First-principles data

When Rh in place of one W atom in the top plane of the W(110) surface is calculated with rev-vdW-DF2, the height of Rh above the clean surface's top atoms is -0.07 Å, the displacement of Rh from the lattice site is 0.07 Å, the distance from Rh to the nearest W is 2.67 Å, the Bader charge of Rh is -0.77 e and the largest displacement of a host atom is 0.04 Å. When a single Mg adatom at a B step (with a triangular microfacet) of Hf(0001) is calculated with transition-state theory on RPBE with PBEsol's prefactor (remark: the same calculation in r2SCAN+rVV10 missed its lab check on barriers), the rate per path of hopping on the terrace (25 °C) is 2.5e+10 s⁻¹ and the rate per path of hopping on the terrace (100 °C) is 6.7e+10 s⁻¹. When Si on Ga's site with added H near the interface of amorphous Al2O3 on β-Ga2O3(-201) (2.3 Å into the β-Ga2O3 from interface 1) is calculated with r2SCAN meta-GGA (remark: one site in one model; its depth differs with its charge; not checked against measurements), the binding energy (positive if bound) relative to interstitial H 4.3 Å into the β-Ga2O3 (Fermi level at the VBM of β-Ga2O3) is 0.01 eV, the binding energy (positive if bound) relative to interstitial H 4.3 Å into the β-Ga2O3 (Fermi level at mid-gap of β-Ga2O3) is 0.01 eV and the binding energy (positive if bound) relative to interstitial H 4.3 Å into the β-Ga2O3 (Fermi level at the CBM of β-Ga2O3) is 0.01 eV. We ran RPBE ΔSCF on r2SCAN+rVV10 geometries on a Cl atom (in Cl3OW; bonded to W, and to 2 Mo of the surface) of reacted WOCl4 (split into Cl3OW (on Mo) and Cl (on Mo)) on clean Mo(110) surface (coverage 0.89 per nm²) (remark: its lab check passed, but had no case like this; other products may be lower) and found that its core-level Cl 2p3/2 binding energy (from the Fermi level, calibrated to one measured line) is 199.78 eV. We ran r2SCAN on r2SCAN+rVV10 geometries on a surface O atom (bonded to H and 2 Ga; level with the adsorbate-free surface's top heavy atom) beside reacted H2 (split into H (on Ga) and H (on O)) on clean β-Ga<sub>2</sub>O<sub>3</sub>(010) surface (coverage 0.73 per nm²) (remark: the surface is metastable, as it has a lower form; other products may be lower) and found that its Bader charge of O (ground state) is -1.29 e and its Bader charge of O (with the core hole, counting its charge) is -0.80 e. When the aqueous cleavage of the Si-Ge bond of SiH2(GeH3)-GeH3 (a cluster model of SiGe) by HF (no further explicit waters, etchant at 1 mol/L, direct path with no adduct) is calculated with ωB97M-V/SMD//B3LYP-D4 (remark: this method missed its lab check; ωB97M-V's barriers for Ge and SiGe are far above those from measured etch rates), the Gibbs energy barrier at 25 °C (largest rise from the reactants or any minimum reached first) is 187.9 kJ/mol, the log10 of the Eyring rate per bond in s⁻¹ (25 °C, 1 mol/L of etchant) is -20.1 and the log10 of the second-order Eyring rate constant per bond in L mol⁻¹ s⁻¹ (25 °C, dilute limit) is -20.1. We ran r2SCAN+rVV10 on rev-vdW-DF2 geometries on an ordered monolayer of the phosphonic acid C11H25O3P (R-PO(OH)2 → RPO3H* + H*, R = undecyl, H* on a surface anion) on bare rutile SnO<sub>2</sub>(110) (4.66 molecules per nm², 2 per cell) (remark: not checked against measurements; sensitive to the slab's thickness; not every molecule is bonded to the surface; a proton has passed between the heads, so the equation gives their average form) and found that its reaction energy per molecule (from the uncoated surface and the gas, negative if favourable) is -3.71 eV. When a shorted capacitor of tetragonal (P4mm) PbZr0.5Ti0.5O3 (001) between Co-ended CoAl(001) electrodes (17 cation planes thick, ending in (Zr,Ti)O2, ordered alloy, CsCl-type CoAl strained to fit the film, abrupt single-domain model) is calculated with r2SCAN+rVV10 (remark: not checked against measurements; sensitive to spin; a band edge is near the Fermi level in r2SCAN+rVV10, so carriers may spill into the film), the electric displacement field in the film's middle is 73.6 μC/cm². When an excess helium atom in a-Ti<sub>42</sub>Si<sub>8</sub>N<sub>50</sub> (mean over cells, without zero-point energy) is calculated with RPBE on rescaled r2SCAN geometries (remark: not checked against measurements; a cell of the glass isn't fully settled; the settled glass's own saddles weren't calculated, which makes the barrier unsure; for H in metallic glasses such barriers are mostly above the measured ones; a learned potential made the glass), the activation energy of permeation (per atom, from He gas) is 2.69 eV. When the reaction Cu(CH3C(O)CHC(CH2)O)(acac)* → Cu(acac)* + CH3C(O)CHC(CH2)O* on Al/Cu-terminated η2-CuAl(001) (axes b < c < a) (acac: acetylacetonate) is calculated with optB88-vdW//rev-vdW-DF2 (remark: this method puts whole depositions too far uphill), the reaction energy (each species adsorbed separately) is -0.84 eV. When the point defect Be<sub>Si</sub> in orthorhombic Ni<sub>2</sub>Si (dinickel silicide) (Pnma, #62) is calculated with r2SCAN meta-GGA, the Bader charge of Be is 1.51 e, the magnetic moment of Be is 0 μB, the relaxation volume is -4.0 Å³ and the shortest Be-Ni distance is 2.26 Å. We ran HISS on a Si dangling bond (backed by three Si) near the interface of HfSiO4 on Si(001) (0.6 Å into the Si from interface 1, the upper (001) face of Si against HfSiO4, total charge +1, reaction: Si-H + H in a bond of the channel → bare Si + H2) (remark: one path at one site in one model; the H2 is bound to the site; the same calculation in HSE06 missed its lab check) and found that its energy of the transition state relative to the neutral dangling bond alone, H2 in the gas and a hole at the valence edge of Si is 0.22 eV and its energy of the final state relative to the neutral dangling bond alone, H2 in the gas and a hole at the valence edge of Si is -0.35 eV. We ran r2SCAN meta-GGA on an In atom (bonded to 6 O; 3.50 Å from the defect) at an O vacancy (charge +2; the missing O was bonded to 3 In; nearest metals In at 2.4 Å, In at 2.5 Å, Zn at 2.8 Å, In at 3.2 Å and In at 3.4 Å) in amorphous InZnO_x (In/Zn = 2/1) (remark: such values missed their lab check, which had only other elements; a learned potential made the glass) and found that its quadrupole coupling C_Q of ¹¹⁵In is -283 MHz and its field-gradient asymmetry η is 0.31. When an O atom (bonded to 3 Ga; 3.90 Å from the defect) at an O vacancy holding one H (charge -1; as H on metal; the missing O was bonded to 1 In and 2 Ga; nearest metals Ga at 1.4 Å, Ga at 1.6 Å, In at 2.4 Å, Ga at 2.8 Å and Ga at 3.4 Å) in amorphous InGaO_x (In/Ga = 1/5) is calculated with r2SCAN meta-GGA (remark: not checked against measurements; a learned potential made the glass; metals trap two of the electrons, and in HSE06 such forms are almost never as stable as charge +1; without the cell's charged background, about 0.2 eV higher per unit of positive charge; with the core hole its sign may differ), the initial-state O 1s binding-energy shift (relative to its element's mean in the defect-free film) is -0.79 eV and the initial-state O 1s binding-energy shift (relative to the same atom without the defect) is -0.13 eV. We ran rev-vdW-DF2 on H(ads) on tetragonal WSi<sub>2</sub>(112) with Si termination and 16.9 F(ads) per nm² already present (1.24 nm² cell) (remark: this method missed its lab check on clean surfaces; the surface itself rearranges; the layer rearranges into a lower form than its reference; the layer has a lower arrangement that the search missed; may include a further rebuilding of the surface) and found that its formation energy (against H2(g)) is -0.31 eV and its change in adsorption energy from the clean surface (positive if weaker) is 0.26 eV. When an N atom (in C9H17N2Zr; bonded to 2 C and Zr) of the adsorbed product of the step O-H* + ZrCp(NMe2)3 → O-Zr(C5H5)(NMe2)2* + HNMe2 on a-HfO<sub>2</sub> with OH coverage of 6.7 nm⁻² (coverage 0.84 per nm²) is calculated with PBEsol ΔSCF on r2SCAN+rVV10 geometries (remark: not checked against measurements; one small patch, and a learned potential made the glass; the product may have lower forms), the core-level N 1s binding-energy shift (relative to N bonded to 2 C and Zr in gaseous ZrCp(NMe2)3, a mean over 3 such atoms) is -0.96 eV. When Ti(CH3)Cp2 adsorbed on Si-terminated TiSi(210) (axes b < c < a) is calculated with rev-vdW-DF2, the shortest bond from adsorbate Ti to surface Si is 2.68 Å, the shortest bond from adsorbate C to surface Ti is 2.40 Å, the shortest bond from adsorbate H to surface Ti is 2.07 Å, the longest Ti-C bond length within the adsorbate is 2.42 Å and the longest C-C bond length within the adsorbate is 1.43 Å. We ran DD-PBE0 on HSE06 geometries on Na<sub>Zn</sub>-S<sub>O</sub> in ZnO (zinc oxide) (charge 0, spin 1/2, about C3v symmetry, nucleus: S with 3 Zn at 2.28 Å and 1 Na at 2.60 Å, part of the defect and with the most spin) (remark: this charge is never the stable one) and found that its quadrupole coupling eQVzz/h of ³³S is -34.2 MHz and its net spin on the atom (in its Voronoi cell) is 0.636 electrons. We ran LC-ωPBE-D3(BJ)/SMD//B3LYP-D4 on H<sub>3</sub>O⁺-assisted hydrolysis of MoO<sub>2</sub>(OH)–OMoO<sub>2</sub>OH (a cluster mimicking MoO<sub>3</sub>) at the Mo–O bond in water (3 further explicit waters, etchant at 1 mol/L, hydrolysis) (remark: this method missed its lab check; the change with temperature is unreliable; the metal has fewer neighbors than in many solids, so may react far more easily than its film; the metal may hold too few waters; ωB97M-V's barriers on metals are below measured ones; forms with a further bridge, which can be much lower, were left out) and found that its log10 of the Eyring rate per bond in s⁻¹ (160 °C, 1 mol/L of etchant) is 2.9. We ran ωB97M-V//ωB97X-D3(BJ) on gaseous ScH(NMe2) (name: (dimethylamido)hydridoscandium) (remark: not checked against measurements) and found that its adiabatic electron affinity is 0.60 eV. When Be<sub>Ga</sub>-Se<sub>As</sub> in GaAs (gallium arsenide) (charge 0, C3v symmetry, local vibrational mode: the 2nd highest of 2) is calculated with r2SCAN meta-GGA, the harmonic wavenumber is 371 cm-1 and the harmonic wavenumber (64-site cell, one k-point) is 368 cm-1. We ran RPBE//rev-vdW-DF2 on bond scission in Si<sub>3</sub>H<sub>8</sub>* yielding SiH<sub>3</sub>SiHSiH<sub>3</sub>* + H* on Si-terminated Mo<sub>3</sub>Si(110) after adsorption of an additional 8.9 Si atoms nm⁻² (1.35 nm² cell) (remark: the barrier may be too low, as DFT didn't follow the whole path; it binds differently on the clean surface) and found that its energy of the transition state less that on the clean surface, both relative to the gas is 1.41 eV. We ran DD-PBE0 on HSE06 geometries on S on C's site in 4H-SiC (P63mc) (4H polytype, charge +1, spin 1/2, on the hexagonal site of C, about Cs symmetry, nucleus: S with 4 Si at 2.18 to 2.31 Å, part of the defect, 2.31 Å from the atom with the most spin) and found that its quadrupole coupling eQVzz/h of ³³S is 5.01 MHz and its net spin on the atom (in its Voronoi cell) is 0.025 electrons. We ran HSE06 on r2SCAN geometries on the nearest metal to an H on metal at interstitial H (charge -1) in amorphous oxide with a metal composition of In:Ga:Zn = 2:3:1 (remark: such values missed their lab check; a learned potential made the glass; most sites include a lasting rearrangement of the glass; most sites probably have a lower form) and found that its size of the quadrupole coupling C_Q of ⁷¹Ga (mean over 15 sites where that is Ga) is 20.3 MHz, its size of the quadrupole coupling C_Q of ⁷¹Ga (lowest of 15 sites where that is Ga) is 10.2 MHz, its size of the quadrupole coupling C_Q of ⁷¹Ga (highest of 15 sites where that is Ga) is 36.4 MHz, its scatter (1σ) of the size of the quadrupole coupling C_Q of ⁷¹Ga (over 15 sites where that is Ga) is 8.2 MHz, its size of the quadrupole coupling C_Q of ⁷¹Ga (mean over the 7 sites where it's bonded to 3 O and 1 H) is 22.2 MHz and its size of the quadrupole coupling C_Q of ⁷¹Ga (mean over the 6 sites where it's bonded to 4 O and 1 H) is 17.2 MHz.